{"formula": "CHOH adsorbed on Rh(211) precovered with 1.7 (MeCp) per nm²", "case": "1.78 nm² cell", "xc": "RPBE//rev-vdW-DF2", "remark": "the same calculation in rev-vdW-DF2 missed its lab check on clean surfaces; the layer has a lower arrangement that the search missed", "ΔE_form with CH4, H2O and H2 gases as the energy reference [eV]": 1.33}